First-principles data

| Formula | Symmetry | Case | Theory | Remark | Zero-phonon transition energy for electron capture by the q = 0 defect [eV] | dFC (electron capture, initial charge state 0) [eV] | Mean phonon energy ħω for electron capture at q = 0 [meV] | Huang–Rhys factor S (lower bound, electron capture, q = 0) | Classical barrier for nonradiative electron capture in the 0 charge state [eV] | Emission linewidth at room temperature for electron capture by the 0 charge state [eV] |
|---|---|---|---|---|---|---|---|---|---|---|
| ordered Hf0.5Zr0.5O2 | No. 65 | boron-for-zirconium substitution (BZr) | r2SCAN with HSE06 band edges + a polaron self-interaction correction | this method missed its lab check on levels | 4.27 | 1.50 | 56 | 26.6 | 1.28 | 0.77 |